First-principles data

crystal, symmetry, case, method, result
Nb6AlSn, Pm-3, (211) surface, r2SCAN, surface formation energy 2.03 J m-2
Zr6N, "P-31m, No. 162", point defect Al_i, r2SCAN, insertion voltage V_ins (one Al atom added) -0.48 V; effective volume of one added aluminum atom 18.6 Å3; change in the cell's net magnetic moment due to a single aluminum interstitial 0.00 μ_B
Cu20O40As7Se, "P1, No. 1", -, r2SCAN+U, shear modulus of elasticity 41 GPa; tensile modulus 106 GPa
(100) Tc2WZr surface, "Fm-3m, No. 225", -, r2SCAN, workfunction 3.52 eV
tetragonal Y2Ge2O7, -, "face: (0 0 1), atoms: as cut", a search for surface states (r2SCAN), computed part of the energy gap E_g taken up by surface states 4.53 eV; computed intrusion of filled surface bands into the bulk gap 0.63 eV; computed intrusion of empty surface bands into the bulk gap 3.89 eV
(001) W2B surface, "I4/mcm, No. 140", -, the study of adsorption in HSE06+D4 (starting from r2SCAN's structures), HSE06+D4 adsorption energy of hydrogen -1.04 eV
Ta2MoIr, Fm-3m, -, r2SCAN, net spin moment 0.00 Bohr magnetons per atom
(301) InAu3Ca3 surface, "Pnma, No. 62", -, PBEsol, surface formation energy 0.88 J m-2
MnCa26F54, "Fm-3m, No. 225", -, r2SCAN, average volume per atom 13.3 Å3/atom
Ho5Ni2Bi, I4/mcm, -, r2SCAN, ΔH_f -0.52 eV/atom
V2SnO7, "Pa-3, No. 205", -, r2SCAN+rVV10, ρ 3.31 g/cm3; energy relative to competing phases 35 meV atom⁻¹; E_coh per atom 5.63 eV/atom
(10-1) Zr6C3O2 surface, "C2/m, No. 12", -, r2SCAN, surface formation energy 1.72 J m-2
Bi3SeCl7, "P3m1, No. 156", -, HSE06, computed bandgap energy 3.24 eV
(01-15) BaCs6Br8 surface, "R-3, No. 148", -, r2SCAN+rVV10, surface formation energy 0.19 J m-2
Ti4Ga2Ba2O13, "C2/m, No. 12", -, r2SCAN+U, incompressibility 146 GPa
NiAs-type TiAs, P63/mmc, -, r2SCAN, ΔH_f -1.05 eV/atom
SnSc3B, "Pm-3m, No. 221", -, r2SCAN+rVV10, ρ 4.41 g/cm3; energy relative to competing phases -3 meV atom⁻¹; E_coh per atom 5.18 eV/atom; density of states at the Fermi level 0.24 per eV per atom
PbTi2SnO6, Amm2, -, r2SCAN+U, ρ 6.39 g/cm3; energy relative to competing phases 50 meV atom⁻¹
(101) C11b WSi2 surface, -, -, r2SCAN, surface formation energy 2.27 J m-2
(100) Mn3Ca8N8 surface, "C2/m, No. 12", -, r2SCAN, surface formation energy 0.97 J m-2
Zr8N7, "C2/m, No. 12", point defect S_i, r2SCAN, interstitial sulfur binding energy 1.03 eV; effective volume of one added sulfur atom 11.4 Å3; change in the cell's net magnetic moment due to a single sulfur interstitial 0.00 μ_B
VTe7S8O32, "P1, No. 1", -, r2SCAN, shear modulus of elasticity 24 GPa; tensile modulus 57 GPa
Sc3AlO6, R-3, (21-34) surface, r2SCAN, semi-local DFT electron affinity (EA) 1.31 eV; semi-local DFT ionization potential (IP) 6.29 eV
(100) NaKO surface, "P4/nmm, No. 129", -, r2SCAN, surface formation energy 0.49 J m-2